Computed values

[DFT-r2SCAN] CuMn2S4 (Fd-3m): density of states within about 0.4 eV of the Fermi level = 0.368 states/eV per atom, spin polarisation near the Fermi level = 76.92 %, largest spin moment on one atom = 3.411 μB
[optPBE-vdW] FeCo2PtNi4 (P4mm, no. 99), neutral missing nickel atom (v_Ni) (next to 4 Co, 4 Ni and 4 Pt), 32-atom host supercell: density of states within about 0.4 eV of the Fermi level = 1.120 states/eV per atom, spin polarisation near the Fermi level = -51.91 %, net spin moment of the cell = 35.37 μB, largest spin moment on one atom = 2.733 μB
[MS1] RuNbO4 (P-42_1m, no. 113): density of states within about 0.4 eV of the Fermi level = 0.345 states/eV per atom
[DFT-r2SCAN] ordered PtS0.5SeTe0.5 (Pm, no. 6), arsenic substitutional on tellurium (As_Te) (site 2 of 2), sublattice concentration 1/4: density of states within about 0.4 eV of the Fermi level = 0.196 states/eV per atom
[MVS] Pd7InGe2 (Fmmm), Si substituting for Ge, 1 in 6: density of states within about 0.4 eV of the Fermi level = 0.295 states/eV per atom
[BEEF-vdW] ordered Cs0.5K0.5PtO2 (Pm, no. 6), rubidium substitutional on cesium (Rb_Cs), sublattice concentration 1/4: density of states within about 0.4 eV of the Fermi level = 0.561 states/eV per atom
[DFT-r2SCAN] Rh2Co5RuNi4 (Cm, no. 8): density of states within about 0.4 eV of the Fermi level = 0.902 states/eV per atom, spin polarisation near the Fermi level = -49.35 %, largest spin moment on one atom = 2.075 μB
[rev-vdW-DF2] Mg2RuPt9 (P4/mmm, no. 123), neutral missing magnesium atom (v_Mg), 24-atom host supercell: density of states within about 0.4 eV of the Fermi level = 1.030 states/eV per atom
[DFT (LDA)] Ge3C4 (Cm, no. 8), gallium substitutional on germanium (Ga_Ge) (site 4 of 6), sublattice concentration 1/18: density of states within about 0.4 eV of the Fermi level = 0.179 states/eV per atom
[r2SCAN+D3(BJ)] TaWS4 (R3m, no. 160), arsenic substitutional on sulfur (As_S) (site 4 of 4), sublattice concentration 1/16: density of states within about 0.4 eV of the Fermi level = 0.327 states/eV per atom
[HSE06+D3(BJ)] V2S (P4/nmm, no. 129), neutral missing sulfur atom (Va_S), 24-atom host supercell: density of states within about 0.4 eV of the Fermi level = 0.538 states/eV per atom
[BEEF-vdW] ZrPtIn (F-43m, no. 216), cobalt substitutional on platinum (Co_Pt), sublattice concentration 1/8 (remark: doubtful: the average over energy may be far from the value at the Fermi level itself, and can even change the other way): density of states within about 0.4 eV of the Fermi level = 1.235 states/eV per atom
[DFT-r2SCAN] Ru6NiCu2Al5 (P4mm, no. 99), iron substitutional on ruthenium (Fe_Ru) (site 3 of 6), 8.33% Fe-doped (remark: doubtful: the cells may be in different spin or electronic states, so their differences needn't come from the stated change): density of states within about 0.4 eV of the Fermi level = 0.692 states/eV per atom, net spin moment of the cell = 9.578 μB
[r2SCAN+rVV10] Ba2Ir2BSn2 (C2/m, no. 12), antimony substitutional on tin (Sb_Sn), sublattice concentration 1/8: density of states within about 0.4 eV of the Fermi level = 0.394 states/eV per atom
[DFT-HSE06] Au4InBiSb2 (I4/mmm, no. 139), neutral indium-on-bismuth antisite defect (In_Bi), 32-atom host supercell: density of states within about 0.4 eV of the Fermi level = 0.406 states/eV per atom
[r2SCAN+rVV10] TaPd6Te (P4/mmm, no. 123), copper substitutional on palladium (Cu_Pd) (next to 8 Pd and 4 Ta), sublattice concentration 1/24: density of states within about 0.4 eV of the Fermi level = 0.452 states/eV per atom
[DFT-r2SCAN] Sn3Pb5S2Se4Te2 (I4/mmm, no. 139): density of states within about 0.4 eV of the Fermi level = 0.051 states/eV per atom
[DFT-PBEsol] HfMo2N3 (P6_322, no. 182): density of states within about 0.4 eV of the Fermi level = 0.399 states/eV per atom
[DFT-PBEsol] K8Na3Tl13 (R-3m, no. 166), neutral sodium-on-thallium antisite defect (Na_Tl) (next to 5 K, 1 Na and 6 Tl), 24-atom host supercell: density of states within about 0.4 eV of the Fermi level = 0.424 states/eV per atom
[DFT-r2SCAN] Pd3Ni4 (R3m, no. 160), manganese substitutional on nickel (Mn_Ni) (site 4 of 4), 6.25% Mn-doped: density of states within about 0.4 eV of the Fermi level = 0.825 states/eV per atom, spin polarisation near the Fermi level = -61.01 %, net spin moment of the cell = 19.74 μB, largest spin moment on one atom = 3.905 μB
[DFT (LDA)] LaSc2NO2 (P-3m1, no. 164), neutral missing nitrogen atom (v_N), 24-atom host supercell: density of states within about 0.4 eV of the Fermi level = 0.350 states/eV per atom
[DFT-r2SCAN] Ag2Cu2O3 (Fddd, no. 70), phosphorus substitutional on oxygen (P_O) (next to 4 Cu), sublattice concentration 1/12: density of states within about 0.4 eV of the Fermi level = 0.187 states/eV per atom, spin polarisation near the Fermi level = -37.54 %, net spin moment of the cell = 3 μB, largest spin moment on one atom = 0.553 μB
[DFT-PBEsol] VMn3Se6 (R3, no. 146), titanium substitutional on manganese (Ti_Mn) (site 2 of 3), sublattice concentration 1/9 (remark: not the ground state; doubtful): density of states within about 0.4 eV of the Fermi level = 0.794 states/eV per atom, spin polarisation near the Fermi level = -4.34 %, net spin moment of the cell = 24.07 μB, largest spin moment on one atom = 3.063 μB
[HISS] Nb4W2C5 (C2, no. 5), nitrogen substitutional on carbon (N_C) (site 4 of 5), sublattice concentration 1/15: density of states within about 0.4 eV of the Fermi level = 0.323 states/eV per atom